Calculated properties

Task: estimate the LDA result for Al2Te3 (R3) (+3% shear strain between [1-100] and [0001]) (remark: doubtful).
Answer: mean electron effective mass 0.29 electron masses

Task: estimate the optB88-vdW result for InGaO3 (R32, no. 155) ((11-20) plane strained biaxially by -0.5%).
Answer: mean electron effective mass 0.16 electron masses

Task: estimate the AM05 result for GaAl3N4 (P-43m, no. 215).
Answer: mean electron effective mass 0.43 electron masses

Task: estimate the GGA-PBE result for Ba2SrTi3O9 (Pmm2, no. 25) (+3% shear, axes [100] and [001]) (remark: doubtful: the cells may differ in a second way, such as a distortion that only some of them made, so their differences needn't come from the stated change).
Answer: mean electron effective mass 0.76 electron masses

Q: What does r²SCAN give for Zn2Sn2GeO8 (C2/m, no. 12) (in the unit cell of Cd2Sn2GeO8)?
A: The mean electron effective mass is 0.20 electron masses.

Q: What does GGA-PBEsol give for Sr2HfTiO6 (Amm2)?
A: The mean electron effective mass is 2.42 electron masses.

Q: What does PBEsol+U give for SrCeO3 (P3m1, no. 156) (remark: doubtful)?
A: The mean electron effective mass is 7.39 electron masses.

Q: What does GGA-PBEsol give for AlIn3P4 (P-43m, no. 215) (uniaxial strain ∥ [110]: +2%, transverse dimensions constant)?
A: The mean electron effective mass is 0.09 electron masses.